Simulation summary

the reaction NH* → H* + N* on Al/Co-terminated CoAl(110) precovered with 14.3 Al per nm², 0.91 nm² cell by rev-vdW-DF2 -> N-H distance in the transition state (breaking bond) 1.56 Å, magnitude of the transition state's imaginary frequency (rigid slab) 1451 cm-1, net Bader charge on the adsorbate in the transition state -2.47 e, zero-point correction to the forward barrier -0.20 eV
the reaction Hf(NH)Cl2* → Hf(HCl)NCl* on Hf/N-terminated HfN(100) by rev-vdW-DF2 -> N-H distance in the transition state (breaking bond) 3.18 Å, Cl-H distance in the transition state (forming bond) 1.31 Å, magnitude of the transition state's imaginary frequency (rigid slab) 113 cm-1, net Bader charge on the adsorbate in the transition state -0.63 e, zero-point correction to the forward barrier -0.09 eV
elementary step NH2(ads) + O(ads) → NH(ads) + OH(ads) on θ-CuAl2(101) (Al/Cu termination) by rev-vdW-DF2 -> N-H distance in the transition state (breaking bond) 1.61 Å, H-O distance in the transition state (forming bond) 1.08 Å, magnitude of the transition state's imaginary frequency (rigid slab) 161 cm-1, net Bader charge on the adsorbate in the transition state -2.51 e, zero-point correction to the forward barrier -0.10 eV